Calculated properties

Q: What does r2SCAN meta-GGA give for the (11-20) GaPdRu2Sc4 surface (space group R-3m) (6.8 Å film)?
A: The DOS within ~0.2 eV of EF is 0.660 states/eV per atom.

Task: estimate the PET-OMat-S+D3(BJ) (machine-learned potential) result for a substitutional Pb impurity at the In site (next to 2 P and 2 Te) in AgIn3P2Te2 (space group P-4m2) (1 in 12).
Answer: substitution energy 1.12 eV

Task: estimate the PBE0-1/3 result for Mg2S5Zn3 (space group I-4m2).
Answer: calculated largest eigenvalue gap in the neighborhood of the Fermi level 4.965 eV and calculated E_gap (HOMO-LUMO) 4.965 eV

Q: What does BEEF-vdW give for GeLaTa (space group P4/nmm) (remark: doubtful: it includes the strain energy of another functional's geometry)?
A: The ΔEf is -0.49 eV atom⁻¹.

Q: What does r2SCAN meta-GGA give for Sn substituting for Ga (site 1 of 2) in Ga2B3N5 (space group Cm) (1 in 6)?
A: The unit-cell parameter a is 9.210 Å, the unit cell dimension b is 2.805 Å, the lattice constant c is 7.104 Å, the ⟨d⟩ from the doped site to its 4 NNs is 2.050 Å and the relative change in mean atomic volume is 3.118 %.

Task: estimate the r2SCAN meta-GGA result for a neutral vacancy on the Bi sublattice in AcBiK2Se4 (space group P2/m) (32-atom cell).
Answer: average nearest-neighbor outward relaxation at the defect site 0.242 Å and displacement d_max of the most displaced host atom 0.282 Å

Q: What does WC give for a neutral Al-on-Ti antisite (6-fold site) in Ti3Al3Si2C4 (space group P-3m1) (48-atom cell, from the pure elements) (remark: doubtful: it includes the strain energy of another functional's geometry)?
A: The energy of formation is 2.52 eV.

Task: estimate the HSE06 hybrid DFT result for a neutral vacancy on the Ga sublattice (4-fold site) in CuGa3Ir4La2 (space group P-4m2) (30-atom cell).
Answer: DOS within ~0.4 eV of EF 0.345 states/eV per atom